Computed values

Crystal	Symmetry	Method	Static index of refraction (electronic only)	Electronic dielectric constant	RI at 589 nm	Birefringence in the long-wavelength limit	Birefringence at a wavelength of 589 nm	Absorption threshold for vertical transitions at α = 1 μm⁻¹ [eV]
HfZr3Se8	R-3m	r2SCAN+rVV10 shifted to the HSE06 gap	3.16	9.97	4.33	0.608	1.182	1.78
NiPdV2O8	P-3m1	r2SCAN+U shifted to the HSE06 gap	2.41	5.83	2.62	0.012	0.069	2.81